DFT results

ωB97X-D3(BJ) predicts that the transition state of the gas-phase protolysis MoH2Cp2 + H2O2 → MoH(OOH)Cp2 + H2 (on the singlet potential energy surface) has a r(Mo–H) for the bond being broken of 2.36 angstrom, a Mayer bond order for the Mo-H bond being cleaved of 0.32, a r(H–O) for the bond being broken of 1.43 angstrom, a Mayer bond order for the H-O bond being cleaved of 0.19, a distance between the Mo and O atoms of the bond being made of 2.66 angstrom and a Mayer's bond order for the nascent molybdenum-oxygen bond of 0.33.

ωB97X-D3(BJ) gives the gas-phase insertion MoHCp(CO)3 + SiF2 → Mo(SiHF2)Cp(CO)3 a d(Mo-H) for the reacting bond of reactant 1 of 1.70 angstrom, a MBO of the reacting Mo–H bond in reactant 1 of 0.72 and an atomic charge of Mo in the first reactant from Hirshfeld population analysis of 0.30 e.